DFT results

| compound | space group | method | remark | mixing energy relative to Sn2Sb3O10 and Ge2Sb3O10 in the C2/m structure [meV atom⁻¹] |
|---|---|---|---|---|
| SnGeSb3O10 | C2 | r2SCAN meta-GGA | doubtful: the cell and its end members may not have kept one structure | -1.076 |